1. MoB<sub>2</sub> [P6<sub>3</sub>/mmc, #194], C dopant on a B site (site 2 of 3), x_C = 12.5%: RPBE N(E) within ~0.4 eV of E<sub>F</sub> 0.418 states/eV per atom
2. HfNbW2C3 [R3m], Zr substituting for Nb, 1 in 4: PBE N(E) within ~0.4 eV of E<sub>F</sub> 0.292 states/eV per atom
3. Hf<sub>4</sub>CN<sub>3</sub> [I4/mmm, #139]: revTPSS N(E) within ~0.4 eV of E<sub>F</sub> 0.247 states/eV per atom
4. TaNbN<sub>2</sub> [Pmm2, #25], C dopant on a N site (next to 4 Nb and 2 Ta), x_C = 6.25%: PBEsol (remark: doubtful) N(E) within ~0.4 eV of E<sub>F</sub> 0.173 states/eV per atom